Calculated properties

Q: What does transition-state theory on optB88-vdW//r2SCAN+rVV10 (no better than guessing on published processes) give for the initial uptake of MoF6 with no inhibitor on bare Mo(110) vs. GaN(0001) with θ(OH) = 0.75 and θ(H2O) = 0.25 per top Ga atom (under 10 Pa of precursor) (remark: r2SCAN+rVV10 missed its lab check on sticking probabilities; first steps on ideal surfaces, not a film's selectivity; the slab has a lower form; this approach missed its lab check on selectivity; uptake on GaN may be too high; uptake on Mo(110) may be too high)?
A: The log10(R_Mo(110)/R_GaN) for uptake at 250 °C is 0.0, the log10(R_Mo(110)/R_GaN) for uptake at 400 °C is 0.0 and the log10(R_Mo(110)/R_GaN) for uptake at 550 °C is 0.1.